Simulation summary

formula & symmetry & functional & ΔE_f [eV/atom] \\
\hline
AgAlCl4 & Pmn21 & r2SCAN meta-GGA & -1.42 \\